TlVSi2O6 (C2/c) was studied in PBE+U, where its a-axis lattice constant equals 10.02 Å, its lattice constant b equals 9.335 Å, its unit cell dimension c equals 5.475 Å and its ∠(a, c) of the conventional cell equals 103.5 °. TaNb2P3 (Cc) was studied in PBEsol, where its a-axis lattice constant equals 4.692 Å, its lattice constant b equals 14.07 Å, its unit cell dimension c equals 6.110 Å, its D_calc equals 8.194 g/cm³, its average nearest-neighbour interatomic distance equals 2.515 Å and its ∠(a, c) of the conventional cell equals 112.6 °. Within PBE, Ga4PAs3 (R3m) is found to have an a-axis lattice constant of 4.022 Å, a unit cell dimension c of 39.42 Å, a D_calc of 4.821 g/cm³ and an average nearest-neighbour interatomic distance of 2.447 Å. Within PBEsol, a sheet of PbSiAs2 is found to have an a-axis lattice constant of 3.882 Å, an average nearest-neighbour interatomic distance of 2.452 Å and a distance between the outermost atomic planes of 4.848 Å. Within r²SCAN+D3(BJ), CdSnSeTe (P-6m2) is found to have an a-axis lattice constant of 4.423 Å, a unit cell dimension c of 17.07 Å, a D_calc of 5.026 g/cm³ and an average nearest-neighbour interatomic distance of 2.768 Å. CdZn4Te5 (I-4m2) was studied in LDA, where its a-axis lattice constant equals 4.299 Å, its unit cell dimension c equals 30.54 Å, its D_calc equals 5.953 g/cm³, its average nearest-neighbour interatomic distance equals 2.622 Å, its shortest bond length from Te to its first coordination sphere equals 2.604 Å and its maximum distance from Te to its first-shell neighbors equals 2.757 Å. Within PBE+D3(BJ), TaWS3Se (P3m1) is found to have an a-axis lattice constant of 3.260 Å, a unit cell dimension c of 12.18 Å, a D_calc of 8.003 g/cm³, an average nearest-neighbour interatomic distance of 2.458 Å, a shortest bond length from Se to its first coordination sphere of 2.540 Å and a maximum distance from Se to its first-shell neighbors of 2.540 Å. Within PBEsol, AuAg3In2 (P-6m2) is found to have an a-axis lattice constant of 4.729 Å, a unit cell dimension c of 5.734 Å, a D_calc of 11.22 g/cm³, an average nearest-neighbour interatomic distance of 2.765 Å, a shortest bond length from In to its first coordination sphere of 2.731 Å and a maximum distance from In to its first-shell neighbors of 3.091 Å.